Computed values

Compound, Case, Theory, Remark, Enthalpy change from the free reactants at 298 K [kJ mol⁻¹]
an intermediate of the gas-phase ligand exchange Rh(acac)(cod) + SiCl4 → Rh(cod)Cl + SiCl3OC(CH3)(CHC(CH3)(O)), "singlet, with both the old and the new bonds; acac: acetylacetonate, cod: 1,5-cyclooctadiene", ωB97M-V//ωB97X-D3(BJ), not checked against measurements, 15.2
reactant complex of the gas-phase abstraction Ir(Me-amd)(CO)2 + O → Ir(CH3NC(CH3)NCH2)(CO)2 + OH, "triplet; Me-amd: N,N'-dimethylacetamidinate", PW6B95-D3(BJ)//ωB97X-D3(BJ), not checked against measurements, -108.9
exit-channel complex of the protolysis IrF6(g) + PH3(g) → Ir(PH2)F5(g) + HF(g), S = 3/2, ωB97M-V//ωB97X-D3(BJ), not checked against measurements; strong spin-orbit coupling is left out, -130.5
pre-reaction complex of the gas-phase reaction Si(OCH3)3(CH2CH2CH3) + SiCl(OSiH3)3 → SiCl(OCH3)2(CH2CH2CH3) + Si(OCH3)(OSiH3)3, singlet; second reactant: a molecular model of a chloride; surface modeled: silica, PBE0-D3(BJ)//ωB97X-D3(BJ), not checked against measurements, -35.5
pre-reaction complex of the gas-phase ligand exchange HfH2(CH3O)2 + AlH3 → HfH3(CH3O) + AlH2(CH3O), singlet spin state, PBE0-D3(BJ)//ωB97X-D3(BJ), not checked against measurements, -158.4
pre-reaction complex of the gas-phase ligand exchange NbHF4 + BH3 → NbH2F3 + BH2F, singlet spin state, r²SCAN-D4//ωB97X-D3(BJ), not checked against measurements, -132.7
reactant complex of the gas-phase abstraction Cu(P(CH3)3)(acac) + OH → Cu(CH3C(O)CHC(CH2)O)(P(CH3)3) + H2O, doublet; acac: acetylacetonate, r²SCAN-D4//ωB97X-D3(BJ), not checked against measurements, -206.2
product complex of the gas-phase protolysis Ti(N(CH3)2)3Cp + HI → Ti(N(CH3)2)3I + CpH, singlet spin state, r²SCAN-D4//ωB97X-D3(BJ), not checked against measurements, -68.2
product complex (PC) for the ligand exchange HfF4(g) + SiCl(CH3)3(g) → HfClF3(g) + SiF(CH3)3(g), singlet spin state, ωB97M-V//ωB97X-D3(BJ), not checked against measurements, -81.8
the reactant complex of the gas-phase protolysis BBr3 + CH3C(O)OH → BBr2OC(CH3)(O) + HBr, singlet, PBE0-D3(BJ)//ωB97X-D3(BJ), not checked against measurements, -68.2
product complex of the gas-phase abstraction V(N(CH3)2)4 + OH → V(CH3NCH2)(N(CH3)2)3 + H2O, multiplicity = 3, ωB97M-V//ωB97X-D3(BJ), not checked against measurements, -196.8
reactant complex of the gas-phase reaction Mo(MeCp)(CO)(NO) + SiF(OH)(OSiH3)2 → MoH(OSiF(OSiH3)2)(MeCp)(CO)(NO), singlet; second reactant: a molecular model of a silanol beside a fluoride; surface modeled: silica, PW6B95-D3(BJ)//ωB97X-D3(BJ), not checked against measurements, -165.1
the reactant complex of the gas-phase reaction HfCpCl3 + Si(OH)3(Si(OH)3) → Hf(Si(OH)3)Cl3 + Si(OH)3(cyclo[CHCHCHCHCH]), "singlet; second reactant: a molecular model of an oxygen vacancy, which is an Si-Si bond; surface modeled: silica", PBE0-D3(BJ)//ωB97X-D3(BJ), not checked against measurements, -94.5
product complex of the gas-phase protolysis Pt(CH3)3Cp + HI → Pt(CH3)3I + CpH, singlet spin state, PW6B95-D3(BJ)//ωB97X-D3(BJ), not checked against measurements, -51.7
the reactant complex of the gas-phase protolysis Mo(CH3O)2Cl2 + CH3OH → Mo(CH3O)3Cl + HCl, triplet, r²SCAN-D4//ωB97X-D3(BJ), not checked against measurements, -89.9
intermediate of the gas-phase ligand exchange Ir(cod)Cp + AlCl3 → Ir(cod)Cl + AlCpCl2, "singlet, with both the old and the new bonds; cod: 1,5-cyclooctadiene", PBE0-D3(BJ)//ωB97X-D3(BJ), not checked against measurements, -33.2
reactant complex of the gas-phase protolysis Pt(CH3)2Cp(OH) + H2O → Pt(CH3)Cp(OH)2 + CH4, singlet spin state, PW6B95-D3(BJ)//ωB97X-D3(BJ), not checked against measurements, -42.8
pre-reaction complex of the gas-phase protolysis Ta(OH)F4 + H2O → Ta(OH)2F3 + HF, singlet spin state, ωB97M-V//ωB97X-D3(BJ), not checked against measurements, -86.1
product complex (PC) for the ligand exchange ZrF4(g) + SiH2I2(g) → ZrF3I(g) + SiH2FI(g), singlet spin state, PBE0-D3(BJ)//ωB97X-D3(BJ), not checked against measurements, -40.3
the reactant complex of the gas-phase protolysis Hf(OH)Cl3 + H2O → Hf(OH)2Cl2 + HCl, singlet, ωB97M-V//ωB97X-D3(BJ), not checked against measurements, -66.6
product complex of the gas-phase abstraction MoH2(EtCp)2 + OH → MoH(EtCp)2 + H2O, doublet state, PBE0-D3(BJ)//ωB97X-D3(BJ), not checked against measurements, -234.5
the reactant complex of the gas-phase ligand exchange InF3 + SiCl4 → InClF2 + SiCl3F, singlet, PW6B95-D3(BJ)//ωB97X-D3(BJ), not checked against measurements, -38.2
the reactant complex of the gas-phase protolysis Mo((CH3)3CN)2(N(CH3)2)2 + CH3OH → Mo((CH3)3CN)2(N(CH3)2)(CH3O) + HN(CH3)2, singlet, ωB97M-V//ωB97X-D3(BJ), not checked against measurements, -28.9
product complex (PC) for the ligand exchange WCl5(g) + Al(C2H5)3(g) → W(C2H5)Cl4(g) + Al(C2H5)2Cl(g), doublet state, PBE0-D3(BJ)//ωB97X-D3(BJ), not checked against measurements; strong spin-orbit coupling is left out, -172.3